{"compound": "the second intermediate in the aqueous cleavage of the Si-N bond of Si(NHSiH3)2(OH)-NHSiH3 (a cluster model of silicon nitride) by H3PO4 with H3O⁺", "system": "3 further explicit waters, etchant at 1 mol/L, its parts already together, associative path; at this point: adduct", "method": "ωB97M-V/SMD//B3LYP-D4", "Wiberg bond index (WBI) for the Si-N bond to the departing group": 0.41, "net atomic charge of the silicon centre from intrinsic atomic orbitals [e]": 1.75, "intrinsic atomic orbital (IAO) charge of the departing nitrogen [e]": -0.93}
{"compound": "amorphous In-Zn oxide (In:Zn = 1:1)", "system": "Zn atom (bonded to 4 O; 3.43 Å from the defect) at an O vacancy holding two H (charge +2; as one H on metal and a hydroxyl; the missing O was bonded to 4 In; nearest metals In at 2.0 Å, In at 2.1 Å, In at 2.4 Å, In at 2.6 Å and In at 3.5 Å)", "method": "r²SCAN", "remark": "not checked against measurements; a learned potential made the glass; without the cell's charged background, about 0.2 eV higher per unit of positive charge; with the core hole its sign may differ", "initial-state ΔBE(Zn 1s) vs. the Zn mean in the defect-free film [eV]": -0.10, "initial-state contribution to the Zn 1s binding energy shift, referenced to the same atom with no defect present [eV]": -0.01}
{"compound": "amorphous indium gallium oxide with an atomic In:Ga ratio of 3:1", "system": "O atom (bonded to 1 In and 2 Ga; 3.42 Å from the defect) at interstitial H (charge +1; as a hydroxyl; nearest metals In at 2.7 Å, In at 2.8 Å, In at 2.8 Å, Ga at 3.0 Å and In at 3.2 Å)", "method": "LAK on r²SCAN geometries", "remark": "such values missed their lab check; a learned potential made the glass; includes a lasting rearrangement of the glass", "C_Q (e²qQ/h) of ¹⁷O [MHz]": 4.35}
{"compound": "SiMe4 adsorbed on bare Cu2O(111)", "system": "intact molecule, surface coverage 0.81 nm^-2", "method": "r²SCAN+rVV10", "deformation energy of the substrate [eV]": 0.24, "adsorbate deformation energy [eV]": 0.11, "interaction energy between the deformed adsorbate and the deformed surface [eV]": -1.16, "nonlocal dispersion component of E_ads [eV]": -0.37}
{"compound": "acetic acid adsorbed on α-cristobalite SiO2(101) with 2.4 OSiMe3 and 2.4 OH per nm²", "system": "coverage 0.61 per nm², intact", "method": "r²SCAN+rVV10", "remark": "distant slab atoms move, so it may depend on the cell's size; one of several forms of this termination; at best metastable, as a reacted form is lower in r2SCAN+rVV10", "deformation energy of the substrate [eV]": 0.19, "adsorbate deformation energy [eV]": 0.04, "interaction energy between the deformed adsorbate and the deformed surface [eV]": -1.06, "nonlocal dispersion component of E_ads [eV]": -0.29}
{"compound": "BN", "space_group": "F-43m", "system": "vacancy of B, charge -2, spin 1/2, about C3v symmetry, nucleus: B with 4 N at 1.56 to 1.57 Å, 2.86 Å from the atom with the most spin, mean of 3 alike", "method": "HSE", "remark": "in a test radical the isotropic part was over 25% off the all-electron value", "principal ¹¹B hyperfine coupling constant of smallest magnitude [MHz]": -0.55, "middle ¹¹B hyperfine tensor eigenvalue (ordered by magnitude) [MHz]": -2.70, "largest-magnitude principal value of the ¹¹B hyperfine tensor [MHz]": -3.17, "core-polarization correction to the ¹¹B Fermi-contact hyperfine coupling [MHz]": 0.23}
{"compound": "amorphous InGaZnO4 (cooled at 270 K/ps)", "system": "Ga atom (bonded to 4 O; 3.55 Å from the defect) at interstitial H (charge +1; as a hydroxyl; nearest metals Ga at 2.4 Å, Zn at 2.5 Å, Zn at 2.6 Å, In at 2.9 Å and Zn at 2.9 Å)", "method": "HSE06 on r²SCAN geometries", "remark": "such values missed their lab check; a learned potential made the glass; includes a lasting rearrangement of the glass", "nuclear quadrupole coupling constant C_Q of ⁷¹Ga [MHz]": 8.3}
{"compound": "Cl/RuAl(110) with 8.0 Cl atoms nm⁻² adsorbed on the originally clean surface", "system": "1.00 nm^2 surface supercell", "method": "r²SCAN+rVV10", "remark": "r2SCAN+rVV10's magnetism here may be an artefact", "initial-state mean Bader charge of the surface aluminum atoms that go on to bond 1 added Cl [e]": 1.72, "mean Bader charge of surface Al bonded to 1 added Cl, after modification [e]": 2.10, "initial mean bond distance to back-bonded Ru neighbors, intact bonds, for surface Al that takes up 1 added Cl [angstrom]": 2.574, "⟨d(Al–Ru)⟩ of the intact back bonds after modification for surface Al bonded to 1 of the added Cl atoms [angstrom]": 2.551}
{"compound": "amorphous indium zinc oxide with an atomic In:Zn ratio of 1:2", "system": "O atom (bonded to 2 In and 2 Zn; 3.58 Å from the defect) at an O vacancy holding one H (charge -1; as H on metal; the missing O was bonded to 1 In and 2 Zn; nearest metals Zn at 1.8 Å, Zn at 2.0 Å, In at 2.2 Å, In at 3.2 Å and Zn at 3.3 Å)", "method": "r²SCAN", "remark": "such values missed their lab check; a learned potential made the glass; it may ionize in a larger cell; metals trap two of the electrons, and in HSE06 such forms are almost never as stable as charge +1", "C_Q (e²qQ/h) of ¹⁷O [MHz]": 4.87, "quadrupolar asymmetry": 0.42}
{"compound": "cubic AlP", "space_group": "F4̄3m", "system": "substitutional S on the P site at the (111) intrinsic stacking fault, q = +1", "method": "PBEsol on rescaled r²SCAN geometries (VASP)", "remark": "not checked against measurements; uncertain by about 0.005 eV from the potential step across the fault", "dopant segregation energy at the site closest to the fault plane, taken from the side of the polar fault with the lower dopant energy, negative values meaning segregation is favored [eV]": 0.046, "minimum segregation energy over sites near the planar fault, for the side of the polar fault on which the defect has the lower energy, negative if bound to the fault [eV]": 0.001}
{"compound": "gas-phase reaction TiF4 + SiH4 → TiHF3 + SiH3F", "method": "CCSD(T)//PBE0-D3(BJ)", "remark": "not checked against measurements", "reaction enthalpy ΔHr at T = 298 K [kJ mol⁻¹]": 71.5}
{"compound": "tetragonal WSi₂", "space_group": "I4/mmm", "system": "free-standing (110) slab, 0.91 nm thick,, number of atomic layers: 4, T: 300 K, transport axis: [11̄0]", "method": "PBEsol + non-self-consistent spin-orbit coupling on rescaled r²SCAN geometries", "remark": "not checked against measurements", "ballistic conductance normalised to width [G₀/nm]": 6.36, "ballistic electrical conductance divided by cross-section area [×10¹⁵ S/m²]": 0.542, "conductance per unit cross section relative to bulk in the ballistic limit": 4.11, "conductivity ratio σ/σ_bulk assuming equal, constant relaxation times": 2.32}
{"compound": "Ru adatom on the Al-terminated (001) surface of Os₂Al₃-type Ru₂Al₃", "system": "bulk-truncated surface, most stable termination", "method": "r²SCAN + transition-state theory with r²SCAN vibrations", "remark": "this method missed its lab check on pure metals' adatoms; uses lower magnetic states in which it wasn't relaxed", "log₁₀(Dd / cm² s⁻¹) at 300 °C": -14.1, "log10 of the mass-transfer surface diffusivity δs·Ds in cm^3/s at 100 °C, stoichiometric composition": -58.4, "log10 of the mass-transfer surface diffusivity δs·Ds in cm^3/s at 300 °C, stoichiometric composition": -41.3, "log10 of the mass-transfer surface diffusivity δs·Ds in cm^3/s at 400 °C, stoichiometric composition": -36.6}
{"compound": "a shorted capacitor of tetragonal (P4mm) PbTiO3 (001) between Pt(001) electrodes", "system": "17 cation planes thick, ending in TiO2, at -1% biaxial strain, fcc Pt strained to fit the film, abrupt single-domain model, planes counted from the interface that the polarization points away from", "method": "r²SCAN+rVV10", "remark": "not checked against measurements", "mean Bader charge per cation in cation plane 1 [e]": 2.24, "mean Bader charge per cation in cation plane 2 [e]": 1.43, "mean Bader charge per cation in cation plane 3 [e]": 2.28, "mean Bader charge per cation in cation plane 4 [e]": 1.43, "mean Bader charge per cation in cation plane 5 [e]": 2.28, "mean Bader charge per cation in cation plane 6 [e]": 1.43}
{"compound": "free pair of neutral titanium and yttrium atoms", "system": "lowest state found, referenced to the free atoms", "method": "scalar-relativistic r²SCAN", "remark": "not checked against measurements", "pair interaction energy at an interatomic distance of 0.25 Å [eV]": 9044.2, "pair interaction energy at an interatomic distance of 0.3 Å [eV]": 5973.0, "pair interaction energy at an interatomic distance of 0.35 Å [eV]": 4105.1, "pair interaction energy at an interatomic distance of 0.4 Å [eV]": 2818.5, "pair interaction energy at an interatomic distance of 0.45 Å [eV]": 2005.9, "pair interaction energy at an interatomic distance of 0.5 Å [eV]": 1476.6}
{"compound": "gas-phase dissociation MgCp(SH)⁻ → Mg(SH) + Cp⁻", "method": "ωB97M-V//ωB97X-D3(BJ)", "remark": "not checked against measurements", "dissociation energy at 0 K [eV]": 2.01}